| Crystal | Case | Functional | Remark | Result |
|---|---|---|---|---|
| gallium zinc oxide (amorphous, 5 Ga per 1 Zn) | Ga atom (with a share of the trapped electrons; neighbours O at 1.90, 1.95 and 1.96 Å; nearest metal Ga at 2.57 Å; 1.74 Å from the defect) at an O vacancy holding one H (charge -1; as H on metal; the missing O was bonded to 3 Ga; nearest metals Ga at 1.6 Å, Ga at 1.7 Å, Ga at 2.2 Å, Ga at 3.2 Å and Ga at 3.3 Å) | LAK on r2SCAN geometries | such values missed their lab check; a learned potential made the glass; metals trap two of the electrons | ⁷¹Ga quadrupole coupling constant (C_Q) -21.9 MHz; EFG tensor asymmetry 0.31 |
| amorphous Ga2O3 | Ga atom (bonded to 5 O at 1.82 to 2.20 Å), defect-free, quenched sample 8 | HSE06 on r2SCAN geometries | such values missed their lab check; a learned potential made the glass | ⁷¹Ga quadrupole coupling constant (C_Q) -27.2 MHz |
| amorphous In-Ga oxide (In:Ga = 1:5) | Ga atom (bonded to 4 O; 2.12 Å from the defect) at an O vacancy (charge +2; the missing O was bonded to 1 In and 2 Ga; nearest metals Ga at 2.1 Å, Ga at 2.3 Å, In at 2.4 Å, Ga at 3.1 Å and Ga at 3.2 Å) | HSE06 on r2SCAN geometries | such values missed their lab check; a learned potential made the glass; includes a lasting rearrangement of the glass | ⁷¹Ga quadrupole coupling constant (C_Q) 30.6 MHz |
| indium gallium oxide (amorphous, 1 In per 2 Ga) | Ga atom (bonded to 5 O; 2.79 Å from the defect) at an O vacancy (charge +2; the missing O was bonded to 1 In and 2 Ga; nearest metals In at 2.4 Å, Ga at 2.5 Å, Ga at 2.6 Å, Ga at 2.8 Å and Ga at 3.2 Å) | LAK on r2SCAN geometries | such values missed their lab check; a learned potential made the glass; includes a lasting rearrangement of the glass | ⁷¹Ga quadrupole coupling constant (C_Q) -20.7 MHz |
| gallium zinc oxide (amorphous, 2 Ga per 1 Zn) | Ga atom (bonded to 4 O at 1.80 to 1.92 Å), quenched sample no. 6, free of defects | DFT-r2SCAN | such values missed their lab check; a learned potential made the glass | ⁷¹Ga quadrupole coupling constant (C_Q) -23.3 MHz; EFG tensor asymmetry 0.24 |